TASK gives an arsenic vacancy with H added, close to the interface between Al2O3 and As-terminated In0.5Ga0.5As(001) (1.1 Å into the In0.5Ga0.5As from its upper (001) interface with Al2O3, arsenic-terminated (interface 1)) (remark: one site in one model; one charge is only metastable; the passivant doesn't stay bonded at the defect; its depth differs with its charge; the same calculation in HSE06 missed its lab check) a thermodynamic charge-state transition energy (+4/+2) from the valence band top of In0.5Ga0.5As of -1.12 eV.